{"formula": "Sr2Mg12Sn7", "sg": "I4/mmm", "xc": "r²SCAN", "magnetization M [μB/atom]": 0.00}
{"formula": "Ba5NiO2", "sg": "P-1", "xc": "r²SCAN", "remark": "the magnetic order is undecided", "magnetization M [μB/atom]": 0.01}
{"formula": "GeV3OS4", "sg": "P-1", "xc": "r2SCAN+rVV10", "remark": "the magnetic order is undecided", "magnetization M [μB/atom]": 0.31}
{"formula": "Cu5GaO4", "sg": "P-3m1", "xc": "HSE", "magnetization M [μB/atom]": 0.00}
{"formula": "RuWO4", "sg": "P21212", "xc": "r2SCAN+rVV10", "magnetization M [μB/atom]": 0.00}
{"formula": "Mo5O14Cl2", "sg": "Cm", "xc": "r2SCAN+rVV10", "magnetization M [μB/atom]": 0.00}
{"formula": "Co2NbMoS6", "sg": "P63/mmc", "xc": "r2SCAN+rVV10", "magnetization M [μB/atom]": 0.00}
{"formula": "AlHfVO6", "sg": "C2", "xc": "r²SCAN", "magnetization M [μB/atom]": 0.00}
{"formula": "SmBe2ScS5", "sg": "Cm", "xc": "r2SCAN+rVV10", "remark": "4f moments left out", "magnetization M [μB/atom]": 0.00}
{"formula": "Mn3Al", "sg": "P63/mmc", "xc": "r²SCAN", "magnetization M [μB/atom]": 0.96}
{"formula": "AuGaSiO5", "sg": "Pnma", "xc": "r²SCAN", "magnetization M [μB/atom]": 0.00}
{"formula": "Mg3SiPN5", "sg": "P21/c", "xc": "r2SCAN+rVV10", "magnetization M [μB/atom]": 0.00}
{"formula": "NiRuTaTe2", "sg": "Pnma", "xc": "r2SCAN+rVV10", "magnetization M [μB/atom]": 0.00}
{"formula": "NiScRhO5", "sg": "Cc", "xc": "HSE", "magnetization M [μB/atom]": 0.00}
{"formula": "TlTiTe2", "sg": "P-3m1", "xc": "r²SCAN", "remark": "the magnetic order is undecided", "magnetization M [μB/atom]": 0.21}
{"formula": "Sb3Te7", "sg": "P-3m1", "xc": "r2SCAN+rVV10", "magnetization M [μB/atom]": 0.00}